First-principles data

When a free-standing (-111) film of 4 cation layers cut from monoclinic (P21/c) Hf0.5Zr0.5O2 (Hf and Zr in alternate planes, bare) is calculated with r2SCAN+rVV10 (remark: the same calculation in HSE06 missed its lab check; the k-mesh can miss a band edge), the ionisation potential from the bulk valence band maximum averaged over the two faces is 7.21 eV.
When an unsupported 3-cation-layer (111) slab cleaved from ferroelectric o-ZrO2 (Pca21) (polarized along c, with OH⁻ and H⁺ bound to the positive and negative surfaces respectively, each at a coverage of 1 per 46 Å²) is calculated with r2SCAN+rVV10 (remark: the same calculation in HSE06 missed its lab check; sensitive to the arrangement of H; the k-mesh can miss a band edge), the ionization energy from the bulk VBM at the positive polar surface is 6.91 eV and the ionization energy (IE) from the bulk VBM at the face with negative polarization charge is 6.57 eV.
We ran r2SCAN+rVV10 on a freestanding HfO2 membrane with (101) faces and 8 cation layers, derived from the centrosymmetric Pbcn polymorph (indices based on a 4.9 × 5.7 × 5.2 Å unit cell, bare surfaces) (remark: not checked against measurements; the k-mesh can miss a band edge) and found that its ionisation energy (mean of both faces) is 6.82 eV, its E_vac − E_CBM averaged over both faces is 2.36 eV and its calculated band gap (counting any surface states) is 4.46 eV.